Computed values

* Bi1 Mg2 N1(0001) surface (R-3m): r2SCAN surface energy γ 0.76 J/m2
* Tb2Pd5Ge2 (P4/mmm), (112) surface: r2SCAN surface energy γ 1.36 J/m2
* B2 Nb1 Ni2(001) surface (Pmmn): r2SCAN surface energy γ 2.29 J/m2
* As2 O6 Pb1(0001) surface (P-31m): r2SCAN surface energy γ 0.46 J/m2
* Ag1 In1 Te3 Zn1(001) surface (Cm): r²SCAN+rVV10 surface energy γ 0.47 J/m2
* Cu2CdGeTeSe3 (Cm), (001) surface: r²SCAN+rVV10 surface energy γ 0.44 J/m2
* La2Ni4CuGe3 (P4mm), (102) surface: r2SCAN surface energy γ 1.18 J/m2
* Pb16Zn4HfTi3Nb8O48 (Cm), (010) surface: r2SCAN surface energy γ 0.82 J/m2
* Ag1 Br3 Pb1(011) surface (Cmcm): r²SCAN+rVV10 surface energy γ 0.32 J/m2
* Hg2TeS (Cm), (110) surface: r²SCAN+rVV10 surface energy γ 0.35 J/m2
* fcc Ac(110) surface: r2SCAN surface energy γ 0.68 J/m2
* ordered Hf0.5Zr0.5Tc(211) surface (Fm-3m): r2SCAN surface energy γ 2.63 J/m2